Computed values

We ran r2SCAN meta-GGA on Be incorporated on the Ga sublattice neighboring Ge incorporated on the Ga sublattice in beta-gallium sesquioxide (in its lowest form at each charge) (remark: not checked against measurements) and found that its (+1/0) CTL above the VBM is 0.06 eV, its dε(+1/0)/dP, referenced to the VBM is -2 meV/GPa and its d[E$_{C}$ − ε(+1/0)]/dP is 47 meV/GPa.

When the decomposition of surface-bound HCHO to surface-bound CH$_{2}$ and O on Ru(0001) with 5.9 coadsorbed C$_{2}$H$_{5}$ per nm² (1.02 nm² cell) is calculated with RPBE//rev-vdW-DF2 (remark: the layer rearranges into a higher form than its reference, and a lower one may exist), the transition-state energy relative to the separately adsorbed products is 1.95 eV.

We ran HSE06 on r2SCAN geometries on an O atom (bonded to 3 In; to 4 In without the defect; 2.70 Å from the defect) at an O vacancy holding one H (charge +1; as H on metal; the missing O was bonded to 3 In and 1 Ga; nearest metals In at 2.0 Å, In at 2.1 Å, Ga at 2.1 Å, In at 2.7 Å and Ga at 3.7 Å) in amorphous In-Ga oxide (In:Ga = 3:1) (remark: such values missed their lab check; a learned potential made the glass) and found that its ¹⁷O NMR quadrupolar coupling parameter C_Q is 7.03 MHz.

When H at an interstitial site in amorphous Sn-Zn oxide (Sn:Zn = 1:1 at. ratio) (mean over samples) is calculated with HISS (remark: a learned potential made the glass; the activation energy is too high, to judge by measurements on In-Ga-Zn oxides), the minimax barrier for long-range diffusion starting at the lowest-energy site, charge state +1 is 1.38 eV.

We ran ωB97M-V/SMD//B3LYP-D4 on the aqueous cleavage of the Si-Ge bond of SiH2-Ge on an edge of a ten-atom cage cut from silicon and capped with H, as on a (100) face, with Si elsewhere (a cluster model of SiGe) by F⁻ (3 further explicit waters, etchant at 1 mol/L, associative path) (remark: this method missed its lab check; the change with temperature is unreliable; ωB97M-V's barriers for Ge and SiGe are far above those from measured etch rates) and found that its overall free-energy barrier ΔG‡ (80 °C, largest climb from the reactants or any earlier minimum) is 96.6 kJ mol⁻¹ and its log10 of the reaction rate per bond in 1/s from the Eyring equation at 80 °C with 1 M etchant is -1.4.

When Hf in place of one Ti atom 4.2 Å below the TiN(100) surface is calculated with RPBE on rescaled rev-vdW-DF2 geometries (remark: the same calculation in rev-vdW-DF2 missed its lab check on pure metals), the substitutional formation energy E$_{form}$ (Hf supplied by solid hafnium, Ti removed to solid titanium) is 0.19 eV.

We ran r2SCAN meta-GGA on an O atom (neighbours Zn at 1.96 Å (which has 4 O), Zn at 1.96 Å (4 O), Zn at 1.98 Å (3 O), In at 2.16 Å (6 O); 3.08 Å from the defect) at an O vacancy with one H 4.0 Å away (charge 0; as H on metal; the missing O was bonded to 4 Zn; the metals nearest to the vacant site are Zn at 1.7 Å, Zn at 1.9 Å, Zn at 2.0 Å, In at 2.5 Å and Zn at 3.2 Å) in amorphous In-Ga-Zn oxide (In:Ga:Zn = 5:1:6) (remark: a learned potential made the glass; it may ionize in a larger cell; this form is never the stable one in HSE06) and found that its site-projected s spin magnetisation (PAW sphere) is 0.004 electrons and its p-electron spin moment of the atom within its PAW sphere is 0.037 electrons.

When Fe4/Cu(111) (lowest form found, unreacted with the surface) is calculated with r2SCAN+rVV10 (remark: this method missed its lab check), the E$_{b}$/n relative to isolated adatoms (positive = attractive) is 0.60 eV, the reaction energy for cluster(N) → cluster(N−1) + isolated adatom, all adsorbed is 0.91 eV, the energy per atom relative to the bulk metal is 1.26 eV, the binding energy per atom relative to free atoms (positive = bound) is 3.62 eV and the fragmentation energy, N → 2 + 2 atoms, both fragments adsorbed is 1.73 eV.